Computed values

Within PBEsol, LaCN2Cl (P21/m) (-3.6% biaxial strain in the (001) plane, other dimensions held) is found to have a lowest zone-center optical phonon frequency (negative if imaginary) of 85.96 cm-1, a mean electronic dielectric constant ε∞ of 5.075 and an isotropically averaged refractive index n(λ → ∞) of 2.253. Al₅B₂P₅As₂ (Imm2, orthorhombic) was studied in MACE-MPA-0 (machine-learned potential), where its lowest zone-center optical phonon frequency (negative if imaginary) equals 68.50 cm-1. Within PET-MAD-S 1.6+D3(BJ) (machine-learned potential), ZnLuCsF₆ (P312, trigonal) is found to have a lowest zone-center optical phonon frequency (negative if imaginary) of 62.05 cm-1. Within PBEsol, Fe₂SrO₆ (P6₃/mcm, hexagonal) (remark: not the ground state) is found to have a lowest zone-center optical phonon frequency (negative if imaginary) of 68.28 cm-1.